First-principles data

Si: silicon with 1 B and 2 Zn added, and 1 Si removed, in charge state +1, structure 293b6c | DFT-r2SCAN | ΔE vs. initial structure -2.61 eV